Simulation summary

r²SCAN gives InGaZnO4 (R3m) with Hf on 4% of the Zn sites (4.9×10²⁰ cm⁻³) (crystal with Ga and Zn in separate layers, periodic array of neutral dopants, at the undoped r2SCAN lattice, no spin-orbit coupling) (remark: not checked against measurements) a Fermi level relative to the conduction band minimum of 1.122 eV.
TASK on r2SCAN geometries gives MgZnO2, Pmc2₁ phase, with 6.25% of Zn replaced by Sb (1.3 × 10^21 cm^-3) (long-range-ordered alloy, q = 0 dopant with periodic images, r2SCAN lattice of the undoped host, site point group m, no SOC) (remark: not checked against measurements; another form is close in energy, and other methods may prefer it; the band is ill-defined, so it's taken as rigid; the Fermi level is uncertain; dopant states pin the Fermi level, so the carrier count is an estimate) a Fermi level relative to the conduction band minimum of 0.695 eV.
TASK on r2SCAN geometries gives InSb (space group F-43m) doped with 9.0×10²⁰ cm⁻³ Ge occupying 6.25% of the In sublattice (periodically arranged neutral impurities, cell dimensions from r2SCAN+rVV10 for the undoped crystal, no spin-orbit interaction) (remark: not checked against measurements) a rigid-band E_F − E_CBM of the pure host at equal electron concentration of 1.122 eV and a N(E_F) of the undoped host with rigid bands filled to the same electron concentration of 4.5e+21 per eV per cm³.
LAK on r2SCAN geometries gives Te-doped BAs (F-43m, 6.25% of As sites substituted, 2.3×10²¹ cm⁻³) (periodic dopants in charge state q = 0, undoped lattice parameters from r2SCAN, w/o SOC) (remark: not checked against measurements) a Fermi level referenced to the CBM in the charged, jellium-compensated undoped cell with as many conduction electrons of 0.437 eV.